Computed values

compound, space group, case, theory, result
cubic Li6Mn4TeF12, #217, -, r²SCAN+U, "gain of the lowest order found, collinear or not, over the try's own 0.0 meV per magnetic atom; gain of a non-collinear order with the crystal held 0.0 meV per magnetic atom; gain of a non-collinear order over the lowest collinear one 0.0 meV per magnetic atom; gain of a non-coplanar order over the lowest flat or collinear one 0.0 meV per magnetic atom; lead of the lowest order, collinear or not, over parallel spins 4 meV per magnetic atom; magnetisation with spins free to turn 0.00 T"
orthorhombic BaPdO2, #63, -, r2SCAN meta-GGA, magnetic moment 0.00 μB per atom
Fe2WO6, Cmc21, -, "r²SCAN+U, by a search for non-collinear orders", net moment with spins free to turn 0.00 μB per formula unit
rhombohedral Au2HfS3, #166, -, r²SCAN+rVV10, magnetic moment 0.00 μB per atom
orthorhombic Cr2FeP3, #62, -, r2SCAN meta-GGA, largest atomic moment 2.11 μB; magnetisation 0.00 T; size of the spin polarisation at Fermi level 0.00 %; lead of parallel spins over the best other order -36 meV per magnetic atom
tetragonal VCo4H5, #87, -, DFT (PBEsol), magnetic moment 0.15 μB per atom
AlGe3N5, C2/m, -, r2SCAN meta-GGA, magnetic moment 0.00 μB per atom
tetragonal Zr3Mo2Co2Si2, #129, -, r2SCAN meta-GGA, volume 16.1 Å³ per atom
orthorhombic MnCu3AlB, #39, -, r2SCAN meta-GGA, formation energy 0.12 eV per atom
orthorhombic Na2BeO2, #72, compare: mixture, RPBE against the same mixture relaxed again, energy in RPBE above the mixture of its competing phases 23 meV per atom
Fe2OCl4, Pnnm, -, r²SCAN+U+rVV10, magnetic moment 0.00 μB per atom
monoclinic Y2MnBBi, #3, -, r²SCAN+rVV10, volume 21.5 Å³ per atom
trigonal LuVBi2, #164, -, r²SCAN+rVV10, magnetic moment 0.06 μB per atom
rhombohedral SnSb2Te, #166, -, r²SCAN+rVV10, bulk modulus 31 GPa
triclinic Cr3Si4O12, #1, -, r²SCAN+U+rVV10, shear modulus 28 GPa; Young's modulus 73 GPa
tetragonal AlPO4, #84, -, r2SCAN meta-GGA, magnetic moment 0.00 μB per atom